Computed values

Compound  Symmetry  Method  Volume [Å³ per atom]
Mg5Ag6  Immm  r2SCAN meta-GGA  19